Pt2TiAl in Pmmn, No. 59
functional: DFT-r2SCAN
Pt 5d partial density of states at the Fermi level per eV per Pt atom: 0.28
Ti 3d partial density of states at the Fermi level per eV per Ti atom: 1.21
Al 3p partial density of states at the Fermi level per eV per Al atom: 0.32

Ca2MgZn4Ge3 in P-4m2, No. 115
functional: DFT-r2SCAN
Ca 3d partial density of states at the Fermi level per eV per Ca atom: 0.23
Zn 3d partial density of states at the Fermi level per eV per Zn atom: 0.009
Ge 4s partial density of states at the Fermi level per eV per Ge atom: 0.014
Ge 4p partial density of states at the Fermi level per eV per Ge atom: 0.27

Hf2TiNi2Pd2As4 in Pm, No. 6
functional: DFT-r2SCAN
Hf 5d partial density of states at the Fermi level per eV per Hf atom: 0.11
Ti 3d partial density of states at the Fermi level per eV per Ti atom: 0.22
Ni 3d partial density of states at the Fermi level per eV per Ni atom: 0.11
Pd 4d partial density of states at the Fermi level per eV per Pd atom: 0.048
As 4s partial density of states at the Fermi level per eV per As atom: 0.003
As 4p partial density of states at the Fermi level per eV per As atom: 0.052

HfCo4Al in F-43m, No. 216
functional: DFT-r2SCAN
Hf 5d partial density of states at the Fermi level per eV per Hf atom: 0.40
Co 3d partial density of states at the Fermi level per eV per Co atom: 1.32
Al 3p partial density of states at the Fermi level per eV per Al atom: 0.31

Ca2Pd4As3P in P-4m2, No. 115
functional: DFT-r2SCAN
Ca 3d partial density of states at the Fermi level per eV per Ca atom: 0.26
Pd 4d partial density of states at the Fermi level per eV per Pd atom: 0.33
As 4s partial density of states at the Fermi level per eV per As atom: 0.039
As 4p partial density of states at the Fermi level per eV per As atom: 0.50
P 3p partial density of states at the Fermi level per eV per P atom: 0.30

Ba5In9 in Cmcm
functional: DFT-r2SCAN
Ba 5d partial density of states at the Fermi level per eV per Ba atom: 0.27
In 5s partial density of states at the Fermi level per eV per In atom: 0.021
In 5p partial density of states at the Fermi level per eV per In atom: 0.23

Ca4MgB3N6 in Im-3m, No. 229
functional: DFT-r2SCAN
Ca 3d partial density of states at the Fermi level per eV per Ca atom: 1.28
B 2p partial density of states at the Fermi level per eV per B atom: 0.32
N 2p partial density of states at the Fermi level per eV per N atom: 0.16

Ti2TaIn in P4/mmm, No. 123
functional: DFT-r2SCAN
Ti 3d partial density of states at the Fermi level per eV per Ti atom: 0.80
Ta 5d partial density of states at the Fermi level per eV per Ta atom: 0.55
In 5s partial density of states at the Fermi level per eV per In atom: 0.013
In 5p partial density of states at the Fermi level per eV per In atom: 0.28

Sc3NiAg in Fmmm
functional: DFT-r2SCAN
Sc 3d partial density of states at the Fermi level per eV per Sc atom: 0.96
Ni 3d partial density of states at the Fermi level per eV per Ni atom: 0.34
Ag 4d partial density of states at the Fermi level per eV per Ag atom: 0.062

ScTi5Ga3 in P63/mcm
functional: DFT-r2SCAN
Sc 3d partial density of states at the Fermi level per eV per Sc atom: 0.59
Ti 3d partial density of states at the Fermi level per eV per Ti atom: 1.09
Ga 4s partial density of states at the Fermi level per eV per Ga atom: 0.012
Ga 4p partial density of states at the Fermi level per eV per Ga atom: 0.12

Y3CuSn3 in C2/m, No. 12
functional: DFT-r2SCAN
Y 4d partial density of states at the Fermi level per eV per Y atom: 0.70
Cu 3d partial density of states at the Fermi level per eV per Cu atom: 0.083
Sn 5s partial density of states at the Fermi level per eV per Sn atom: 0.014
Sn 5p partial density of states at the Fermi level per eV per Sn atom: 0.21

Sc3Ni2Ga in P4/mmm, No. 123
functional: DFT-r2SCAN
Sc 3d partial density of states at the Fermi level per eV per Sc atom: 0.54
Ni 3d partial density of states at the Fermi level per eV per Ni atom: 0.56
Ga 4s partial density of states at the Fermi level per eV per Ga atom: 0.027
Ga 4p partial density of states at the Fermi level per eV per Ga atom: 0.37

Mn2AsO6 in P321
functional: r2SCAN+U
Mn 3d partial density of states at the Fermi level per eV per Mn atom: 0.12
As 4s partial density of states at the Fermi level per eV per As atom: 0.002
As 4p partial density of states at the Fermi level per eV per As atom: 0.004
O 2p partial density of states at the Fermi level per eV per O atom: 0.034

CuCo4S8 in F-43m, No. 216
functional: DFT-r2SCAN
Cu 3d partial density of states at the Fermi level per eV per Cu atom: 0.52
Co 3d partial density of states at the Fermi level per eV per Co atom: 0.78
S 3p partial density of states at the Fermi level per eV per S atom: 0.59

Y8RuCu2 in C2/m, No. 12
functional: DFT-r2SCAN
Y 4d partial density of states at the Fermi level per eV per Y atom: 0.66
Ru 4d partial density of states at the Fermi level per eV per Ru atom: 0.19
Cu 3d partial density of states at the Fermi level per eV per Cu atom: 0.072

LaRh4B in P6/mmm, No. 191
functional: DFT-r2SCAN
La 5d partial density of states at the Fermi level per eV per La atom: 0.48
La 4f partial density of states at the Fermi level per eV per La atom: 0.076
Rh 4d partial density of states at the Fermi level per eV per Rh atom: 1.11
B 2p partial density of states at the Fermi level per eV per B atom: 0.33

Ba2Pt3Ga5 in Ibam, No. 72
functional: DFT-r2SCAN
Ba 5d partial density of states at the Fermi level per eV per Ba atom: 0.42
Pt 5d partial density of states at the Fermi level per eV per Pt atom: 0.23
Ga 4s partial density of states at the Fermi level per eV per Ga atom: 0.049
Ga 4p partial density of states at the Fermi level per eV per Ga atom: 0.38

Ba2MgRh4Sb3 in P-4m2, No. 115
functional: DFT-r2SCAN
Ba 5d partial density of states at the Fermi level per eV per Ba atom: 0.62
Rh 4d partial density of states at the Fermi level per eV per Rh atom: 0.79
Sb 5s partial density of states at the Fermi level per eV per Sb atom: 0.040
Sb 5p partial density of states at the Fermi level per eV per Sb atom: 0.62

Ni2AuZn8 in C2/m, No. 12
functional: DFT-r2SCAN
Ni 3d partial density of states at the Fermi level per eV per Ni atom: 0.45
Au 5d partial density of states at the Fermi level per eV per Au atom: 0.049
Zn 3d partial density of states at the Fermi level per eV per Zn atom: 0.006

Fe2Pd7Pt2 in P-1, No. 2
functional: DFT-r2SCAN
Fe 3d partial density of states at the Fermi level per eV per Fe atom: 0.60
Pd 4d partial density of states at the Fermi level per eV per Pd atom: 0.53
Pt 5d partial density of states at the Fermi level per eV per Pt atom: 0.53

In2Ga2Sn in P4/mbm, No. 127
functional: DFT-r2SCAN
In 5s partial density of states at the Fermi level per eV per In atom: 0.13
In 5p partial density of states at the Fermi level per eV per In atom: 0.25
Ga 4s partial density of states at the Fermi level per eV per Ga atom: 0.088
Ga 4p partial density of states at the Fermi level per eV per Ga atom: 0.27
Sn 5s partial density of states at the Fermi level per eV per Sn atom: 0.097
Sn 5p partial density of states at the Fermi level per eV per Sn atom: 0.39

YPdGa in P-6m2
functional: DFT-r2SCAN
Y 4d partial density of states at the Fermi level per eV per Y atom: 0.58
Pd 4d partial density of states at the Fermi level per eV per Pd atom: 0.21
Ga 4s partial density of states at the Fermi level per eV per Ga atom: 0.037
Ga 4p partial density of states at the Fermi level per eV per Ga atom: 0.74

Sc6SeS3 in P2_1/m, No. 11
functional: DFT-r2SCAN
Sc 3d partial density of states at the Fermi level per eV per Sc atom: 0.65
Se 4p partial density of states at the Fermi level per eV per Se atom: 0.037
S 3p partial density of states at the Fermi level per eV per S atom: 0.043

Cu2GeTe3 in Cc, No. 9
functional: r2SCAN+rVV10
Cu 3d partial density of states at the Fermi level per eV per Cu atom: 0.042
Ge 4s partial density of states at the Fermi level per eV per Ge atom: 0.032
Ge 4p partial density of states at the Fermi level per eV per Ge atom: 0.012
Te 5s partial density of states at the Fermi level per eV per Te atom: 0.003
Te 5p partial density of states at the Fermi level per eV per Te atom: 0.083